Calculated properties

Ba2TiSnO6 in No. 25; DFT-r2SCAN; me*: 0.39 m0
HfZrGe2O8 in I-4; DFT-PBE; me*: 0.87 m0